compound; case; method; remark; binding energy referenced to interstitial hydrogen 8.5 Å inside the silicon (positive when bound, Fermi level at the silicon valence band edge) [eV]; Eb (relative to H_i at 8.5 Å depth in Si, EF = EV + Eg/2 of Si, positive if bound) [eV]; Eb (relative to H_i at 8.5 Å depth in Si, EF = EC of Si, positive if bound) [eV]
near-interfacial P_Si defect with H incorporated in Si3N4-on-Si(001); Si side of interface 1, d = 1.2 Å; HSE06; "one site in one model; not checked against measurements"; 0.58; 1.21; 1.80